Crystal & Case & Theory & Remark & Result \\
\hline
amorphous Ga-Zn-O with Ga:Zn = 1:1 & O atom (bonded to 2 Ga and 1 Zn at 1.87 to 1.92 Å), defect-free, quenched sample 7 & LAK on r2SCAN geometries & such values missed their lab check; a learned potential made the glass & C_Q (e²qQ/h) of ¹⁷O 4.24 MHz \\
HCl-mediated Ti–O bond scission in the TiO2 model cluster Ti(OH)2F-OTi(OH)3 in water & 3 further explicit waters, etchant at 1 mol/L, its parts already together, a second alternative to the lowest path found, a path on which the metal first binds the new group & ωB97M-V/C-PCM//B3LYP-D4 & this method missed its lab check; the metal has fewer neighbors than in many solids, so may react far more easily than its film; the metal may hold too few waters; ωB97M-V's barriers on metals are below measured ones; forms with a further bridge, which can be much lower, were left out & ΔG‡(25 °C, largest rise from reactants or any earlier minimum) 60.9 kJ mol⁻¹ \\